Calculated properties

Compound, Space group, Case, Method, Remark, Result
Ba4Pd4Li3AgZn4, R3m, -, r²SCAN, -, calculated band gap Eg 0.0 eV
In5P4Sb, Imm2, -, GGA-PBEsol, -, ΔHf -0.2 eV atom⁻¹
UPO4Cl, Cmcm, "(001) surface, 3.5 Å film", PBEsol+U, -, ionisation energy 6.4 eV
AgCu2PS4, Pmn21, "Pt_Cu, 1 in 8", mTASK, -, net spin magnetic moment per cell 1 μB; largest on-site spin moment 0.438 μB
Pd-Ag compound Pd3Ag4, Immm, "(010) surface, 4.0 Å film", HSE, -, E_vac − EF 4.4 eV
gray As, R-3m, "sheet, 1 layer", r²SCAN+D4, -, ionisation energy 5.7 eV
indium gallium telluride InGaTe2, P-3m1, "two-dimensional crystal, 3 layers", rVV10, -, cleavage energy 0.3 J m-2
Ba-Rh-Pt compound Ba8RhPt3, R-3m, -, HSE, -, density of electronic states g(E) within roughly 0.4 eV on either side of the Fermi level 0.502 states/eV per atom
Rh3Ga, Pm-3m, "(311) surface, 11.4 Å film", AM05, doubtful: it includes the strain energy of another functional's geometry, surface energy γ 2.3 J m-2
yttrium manganese germanide YMnGe, -, "(001) slab, about 14 Å thick (on the ordered crystal's own axes)", HISS, -, magnetization M 1.2 Bohr magnetons per atom
RhPt2Ga2, P-3m1, "(11-20) surface, 8.2 Å film", LDA, -, density of electronic states g(E) within roughly 0.2 eV on either side of the Fermi level 0.517 states/eV per atom
Ti-W compound Ti2W, P-3m1, "Ta_Ti, 1 in 36", PET-OMat-S (machine-learned potential), -, ΔE_sub 0.0 eV